First-principles data

Calculations on Au4In2SnSb (space group Fmmm) with r²SCAN yield a real permittivity ε′ at 633 nm of -28 and an ε2 at 633 nm of 27. Calculations on Sn₂MoNb₄Si (space group I4/mcm) with r²SCAN yield a real permittivity ε′ at 633 nm of 0.35 and an ε2 at 633 nm of 25. With r²SCAN, we obtain for CuHf₃Si₃ (space group C2/m) a real permittivity ε′ at 633 nm of 3.8 and an ε2 at 633 nm of 22. Calculations on Ni₅GeP₂ (space group Immm) with r²SCAN yield a real permittivity ε′ at 633 nm of -3.4 and an ε2 at 633 nm of 15. With r²SCAN, we obtain for BiPd₃Ca (space group Imma) a real permittivity ε′ at 633 nm of -6.1 and an ε2 at 633 nm of 17. With r²SCAN, we obtain for Rh₂Ti₃Si₃ (space group Cmcm) a real permittivity ε′ at 633 nm of 4.4 and an ε2 at 633 nm of 23. Calculations on Sn₃Ir₄MgY₂ (space group P4̄m2) with r²SCAN yield a real permittivity ε′ at 633 nm of 2.2 and an ε2 at 633 nm of 15. Calculations on PtPdZr₄ (space group Cmmm) with r²SCAN yield a real permittivity ε′ at 633 nm of -4.2 and an ε2 at 633 nm of 28. With r²SCAN, we obtain for Ga₄Ir₂Co (space group R3̄m) a real permittivity ε′ at 633 nm of -5.1 and an ε2 at 633 nm of 14. Calculations on Ga₂Ag₅Mg₄ (space group P2/m) with r²SCAN yield a real permittivity ε′ at 633 nm of -19 and an ε2 at 633 nm of 25. With r²SCAN, we obtain for PtPdIrRu (space group P4mm) a real permittivity ε′ at 633 nm of -33 and an ε2 at 633 nm of 31. Calculations on Cu₄SrSb₂ (space group P4₂/mnm) with r²SCAN yield a real permittivity ε′ at 633 nm of -1.5 and an ε2 at 633 nm of 18. With r²SCAN, we obtain for Nb2V2W3 (space group C2/m) a real permittivity ε′ at 633 nm of -2.7 and an ε2 at 633 nm of 25. With r²SCAN, we obtain for Sn₂PtCa (space group P2₁/m) a real permittivity ε′ at 633 nm of 2.4 and an ε2 at 633 nm of 13. Calculations on Ga₃CuLa₂ (space group Pmm2) with r²SCAN yield a real permittivity ε′ at 633 nm of 2.5 and an ε2 at 633 nm of 11. Calculations on HfZrRh (space group P4/mmm) with r²SCAN yield a real permittivity ε′ at 633 nm of 4.4 and an ε2 at 633 nm of 26. With r²SCAN, we obtain for Cu₅Ni₆Nb (space group P2/m) a real permittivity ε′ at 633 nm of -12 and an ε2 at 633 nm of 27. With r²SCAN, we obtain for GaPd₈Ca₃ (space group R3m) a real permittivity ε′ at 633 nm of -6.1 and an ε2 at 633 nm of 17. Calculations on Ta2WBe2 (space group P4/mbm) with r²SCAN yield a real permittivity ε′ at 633 nm of 0.12 and an ε2 at 633 nm of 18. Calculations on V₂CSb (space group P6₃/mmc) with r²SCAN yield a real permittivity ε′ at 633 nm of -4.5 and an ε2 at 633 nm of 19. With r²SCAN, we obtain for Mg2ZrIn4Sn (space group I4/mmm) a real permittivity ε′ at 633 nm of -15 and an ε2 at 633 nm of 38. Calculations on Ti6NbMo2 (space group P-3m1) with r²SCAN yield a real permittivity ε′ at 633 nm of -5.6 and an ε2 at 633 nm of 23. With r²SCAN, we obtain for Fe₃BaGe₂ (space group P6₃/mmc) a real permittivity ε′ at 633 nm of -1.5 and an ε2 at 633 nm of 14. Calculations on Cu2AuGa (space group Pmmn) with r²SCAN yield a real permittivity ε′ at 633 nm of -12 and an ε2 at 633 nm of 9.3. Calculations on RhIr2Ga8 (space group C2/m) with r²SCAN yield a real permittivity ε′ at 633 nm of 3.6 and an ε2 at 633 nm of 19. With r²SCAN, we obtain for La3Pt2Si4 (space group C2/m) a real permittivity ε′ at 633 nm of 2.2 and an ε2 at 633 nm of 12. With r²SCAN, we obtain for PtRhMoTa (space group Pmmm) a real permittivity ε′ at 633 nm of 7.8 and an ε2 at 633 nm of 35. With r²SCAN, we obtain for Sc4Pt3Au (space group R-3m) a real permittivity ε′ at 633 nm of -5.8 and an ε2 at 633 nm of 5.7. With r²SCAN, we obtain for Cr₆ScSi₆ (space group P6/mmm) a real permittivity ε′ at 633 nm of 3.7 and an ε2 at 633 nm of 18. Calculations on Ga₂AgMg (space group C2/c) with r²SCAN yield a real permittivity ε′ at 633 nm of -26 and an ε2 at 633 nm of 25. With r²SCAN, we obtain for Cu3Zn2Al (space group Cmmm) a real permittivity ε′ at 633 nm of 1.4 and an ε2 at 633 nm of 12. Calculations on GaPt₂Sc₆ (space group Immm) with r²SCAN yield a real permittivity ε′ at 633 nm of -2.8 and an ε2 at 633 nm of 19.